DFT results

According to HSE06 hybrid DFT, In5GaAl2As8 (Amm2) has an average electron effective mass of 0.06 m_e.

According to r2SCAN meta-GGA, Pt_Ir in V2MoIr (#225) (1 in 8) has a DOS within ~0.4 eV of E_F of 1.105 states/eV per atom.

At the DFT (PBEsol) level, BaAlP2O8 (#164) shows a ΔH_f of -2.60 eV/atom.

At the r2SCAN meta-GGA level, Va_N^{0} (next to 3 Ca and 3 Ta) in CaMgTaN3 (#11) (24-atom cell) shows a mean radial displacement of the defect's first coordination shell (positive outward) of 0.038 Å and a maximum displacement of a host atom from its unrelaxed position of 0.083 Å.

At the vdW-DF-C09 level, the (001) face of HfCoGe (#62) (14.2 Å film) (remark: doubtful: it includes the strain energy of another functional's geometry) shows an E_surf of 2.95 J/m².

According to PET-OMat-S (machine-learned potential), the (010) face of In2AlAs3 (#44) (12.6 Å film) has an E_surf of 0.47 J/m².

At the HSE06 hybrid DFT level, Te_Se in plumboselite (Pb3SeO5) (1 in 4) (remark: doubtful: it includes the strain energy of another functional's geometry) shows a ΔE_sub of -0.20 eV.

At the r2SCAN meta-GGA level, Ga_Zn in Rb2ZnAsH (#11) (1 in 6) shows a calculated E_gap (HOMO-LUMO) of 0.779 eV.

According to r2SCAN meta-GGA, the (001) face of PdAu2Al6 (#71) (19.0 Å film) has an E_surf of 1.31 J/m².

According to HSE06 hybrid DFT, the (110) face of Sc5Pt4Ga (#123) (7.0 Å film) (remark: doubtful: it includes the strain energy of another functional's geometry) has an E_surf of 1.28 J/m².

According to DFT (PBEsol), TaPt2 (#71) has a DOS within ~0.4 eV of E_F of 0.510 states/eV per atom.

According to DFT (PBEsol), Va_O^{0} (site 2 of 5) in ZnO (#156) (30-atom cell) has a calculated largest energy gap near the Fermi level of 1.059 eV and a calculated E_gap (HOMO-LUMO) of 1.059 eV. As measured, undoped ZnO (P63mc) has a band gap of 3.44 eV.

At the r2SCAN meta-GGA level, Y2AuZn5 (#11) shows a DOS within ~0.4 eV of E_F of 0.499 states/eV per atom.

At the HSE06 hybrid DFT level, monoclinic Y2O3 (C2/m) shows a calculated largest energy gap near the Fermi level of 5.630 eV and a calculated E_gap (HOMO-LUMO) of 5.630 eV. When Y2O3 (Ia-3) is measured, the band gap is 5.6 eV (approximate).

According to r2SCAN+SOC, Ti3Nb3Ge2Si (#189) has a ΔH_f of -0.67 eV/atom.

According to HSE06 hybrid DFT, HfTaNbWSi2 (Cm) has a DOS within ~0.4 eV of E_F of 0.458 states/eV per atom and an alloy formation enthalpy from the Fmm2 parent compounds HfTa2WSi2 and HfNb2WSi2 of -1.514 meV per atom.

At the PBEsol0 level, a neutral In vacancy (site 2 of 2) in InGaAlSb3 (P3m1) (36-atom cell) (remark: doubtful) shows a total spin magnetic moment of the cell of 0.000 μ_B and a maximum local spin moment of 0.199 μ_B.

According to HISS, the (110) face of ZnPo (#216) (20.0 Å film) has an EA of 4.06 eV.

At the r2SCAN meta-GGA level, CoCu3Al4 (#123) shows a ΔH_f of -0.30 eV/atom.

At the DFT (PBEsol) level, Sc12Ir2TeSe3 (#174) shows a ΔH_f of -0.95 eV/atom.

According to DFT (PBEsol), Co4Pd3Mn2 (#12) has a volume per atom of 12.6 Å3/atom.

According to DFT (PBEsol), Se_Te in Be2CuGaTe4 (#121) (1 in 16) has a ΔE_sub of -0.48 eV.

At the DFT (PBEsol) level, Ta4V4Ga3Ge (#10) shows a DOS within ~0.4 eV of E_F of 0.732 states/eV per atom, a shear modulus (VRH average) of 108.2 GPa, a polycrystalline Young's modulus (Hill) of 274.6 GPa, a maximum zone-centre phonon frequency ω_max of the modelled cell of 413.5 cm-1, an alloy formation enthalpy from the Imma parent compounds TaVGa and TaVGe of -8.698 meV per atom and a Hill-averaged Poisson ratio of 0.269.

At the MS-B86bl level, the (110) face of HfTi3Ga2 (#26) (9.5 Å film) shows a DOS within ~0.2 eV of E_F of 1.132 states/eV per atom.